| crystal | case | functional | remark | site fraction with stable q = -1 [%] |
|---|---|---|---|---|
| H at an interstitial site in low-density amorphous InGaZnO₄, ρ = 5.24 g cm⁻³ | 32 sampled electron trap sites, EF at the CBM | HISS | a learned potential made the glass | 28 |